First-principles data

Formula	Space group	System	Theory	Remark	Result
Fe3Pd	P4/mmm	(001) surface, slab: large	RPBE	-	E_ads(H) from RPBE -0.25 eV; E_ads(N) from RPBE -1.17 eV; DFT-RPBE ΔΔE_ads(H − N) 0.92 eV
(0001)-oriented hexagonal Zr2CO surface	P63/mmc, No. 194	-	RPBE	-	E_ads(H) from RPBE -0.88 eV
cubic Mg3Ni2Sn	Fd-3m, No. 227	-	RPBE	-	E_ads(H) from RPBE -0.45 eV
(0001)-oriented hcp iron surface	-	-	RPBE	-	E_ads(H) from RPBE -0.61 eV; E_ads(N) from RPBE -0.99 eV; DFT-RPBE ΔΔE_ads(H − N) 0.38 eV
TiTa2Nb2Ni14Te	I4mm	(001) surface	RPBE	-	E_ads(H) from RPBE -0.42 eV; E_ads(S) from RPBE -2.75 eV; DFT-RPBE ΔΔE_ads(H − S) 2.33 eV
Mo4AgB4Sb	P2221	(010) surface	RPBE	-	E_ads(H) from RPBE 0.58 eV
(10-10)-oriented hexagonal Hf4SiN3 surface	P63/mmc, No. 194	-	RPBE	-	E_ads(H) from RPBE -0.40 eV; E_ads(S) from RPBE -1.92 eV; DFT-RPBE ΔΔE_ads(H − S) 1.53 eV
(100)-oriented cubic Mg2Cu3Si surface	P4132, No. 213	slab: large	RPBE	-	E_ads(H) from RPBE -0.29 eV
tugarinovite (molybdenum dioxide)	-	(011)-oriented surface	RPBE	-	E_ads(H) from RPBE -0.63 eV
Y2Mg2NiCuBi4	R3m	-	RPBE	relaxed again to a volume 12% larger than its try's	E_ads(H) from RPBE -0.29 eV
hexagonal LaNi2Zn3	P6/mmm, No. 191	-	RPBE	−0.49 eV and −0.28 eV on other faces	E_ads(H) from RPBE -0.48 eV
(11-22)-oriented hexagonal LiV2Te3 surface	P6322, No. 182	slab: large	RPBE	-	E_ads(H) from RPBE -0.27 eV
triclinic HfTiO4 (hafnium titanate)	P-1, No. 2	(001)-oriented surface	RPBE	relaxed again to a volume 10% larger than its try's	E_ads(H) from RPBE 0.99 eV
(010)-oriented orthorhombic Mg2ZrNi surface	Cmcm, No. 63	slab: large	RPBE	-	E_ads(H) from RPBE -0.24 eV; *CO adsorption energy ΔE from RPBE -0.42 eV; E_ads(H) − E_ads(CO) (RPBE) 0.17 eV
(10-10)-oriented hexagonal Ni2SnSb surface	P-6m2, No. 187	-	RPBE	-	E_ads(H) from RPBE -0.31 eV
(011)-oriented monoclinic Co2AlB2 surface	C2/m, No. 12	-	RPBE	-	E_ads(H) from RPBE -0.15 eV; E_ads(N) from RPBE -0.27 eV; DFT-RPBE ΔΔE_ads(H − N) 0.12 eV
(110)-oriented half-Heusler TaFeSb surface	-	-	RPBE	-	E_ads(H) from RPBE -0.89 eV
Nd3Ni3Sb4	I-43d	-	RPBE	-	E_ads(H) from RPBE -0.47 eV; E_ads(N) from RPBE 0.32 eV; DFT-RPBE ΔΔE_ads(H − N) -0.79 eV
Ti2Ta18Hg3Cd	P4mm	(001) surface	RPBE	-	E_ads(H) from RPBE 0.30 eV; *OH adsorption energy ΔE from RPBE 0.36 eV; E_ads(H) − E_ads(OH) (RPBE) -0.06 eV
rhombohedral Ni5Zn3GaAs	R3m, No. 160	-	RPBE	−0.27 eV and −0.41 eV on other faces	E_ads(H) from RPBE -0.15 eV
(100)-oriented monoclinic Mn2AuTe6 surface	P21/c, No. 14	-	RPBE	-	E_ads(H) from RPBE 0.21 eV; *CO adsorption energy ΔE from RPBE -0.38 eV; E_ads(H) − E_ads(CO) (RPBE) 0.59 eV
(011)-oriented orthorhombic IrN3F3 surface	P212121, No. 19	-	RPBE	relaxed again to a b axis 10% longer than its try's	E_ads(H) from RPBE -0.74 eV
(021)-oriented orthorhombic ThNiH3 surface	Cmcm, No. 63	-	RPBE	-	E_ads(H) from RPBE -0.64 eV
(102)-oriented tetragonal ZnAl2SnAs4 surface	I-42m, No. 121	-	RPBE	relaxed again to a volume 10% larger than its try's	E_ads(H) from RPBE 0.00 eV
(001)-oriented orthorhombic MoGaAl surface	Amm2, No. 38	-	RPBE	-	E_ads(H) from RPBE -0.11 eV
(010)-oriented MoAlB MAB phase surface	-	slab: large	RPBE	-	E_ads(H) from RPBE -0.61 eV
(100)-oriented tetragonal ScTiN2 surface	I41/amd, No. 141	-	RPBE	-	E_ads(H) from RPBE 0.46 eV
half-Heusler ScNiSb	F-43m	-	RPBE	-	E_ads(H) from RPBE -0.35 eV
(130)-oriented orthorhombic Ta3GaN surface	Cmcm, No. 63	-	RPBE	-	E_ads(H) from RPBE -0.71 eV; E_ads(N) from RPBE -1.45 eV; DFT-RPBE ΔΔE_ads(H − N) 0.74 eV
Rh2BiSb	Pmn21	(101) surface	RPBE	-	E_ads(H) from RPBE -0.09 eV
tetragonal MnSn2 (manganese distannide)	I4/mcm, No. 140	(110)-oriented surface, slab: large	RPBE	-	E_ads(H) from RPBE -0.20 eV
(010)-oriented orthorhombic Ta5WCrC5 surface	Cmmm, No. 65	slab: large	RPBE	-	E_ads(H) from RPBE -0.10 eV; E_ads(S) from RPBE -0.95 eV; DFT-RPBE ΔΔE_ads(H − S) 0.85 eV